According to r2SCAN on HSE06 geometries, C on O's site next to Mg on Hf's site in HfZrO4 in Pc (polar orthorhombic phase, Hf and Zr in alternate (001) planes, charge +1, spin 1/2, on the O site with 2 Hf and 1 Zr at a mean 2.11 Å, about C1 symmetry, nucleus: O with 1 C at 1.41 Å, 2 Zr at 2.17 to 2.34 Å and 1 Mg at 2.31 Å, 1.41 Å from the atom with the most spin) (remark: this charge is never the stable one; in a test radical the isotropic part was over 25% off the all-electron value) has an isotropic ¹⁷O hyperfine coupling a of -19.9 MHz and an axial ¹⁷O hyperfine coupling b (A∥ = a + 2b) of -13.1 MHz. According to DD-PBE0 on HSE06 geometries, an Y_Hf-Cu_i pair in monoclinic HfO2 (charge +1, spin 1/2, about C1 symmetry, nucleus: O with 1 Cu at 1.90 Å, 2 Hf at 2.13 to 2.14 Å and 1 Y at 2.30 Å, 1.9 Å from the atom with the most spin) has an isotropic ¹⁷O hyperfine coupling a of -30.1 MHz, an axial ¹⁷O hyperfine coupling b (A∥ = a + 2b) of -16.9 MHz and a net spin on the atom (in its Voronoi cell) of 0.093 electrons.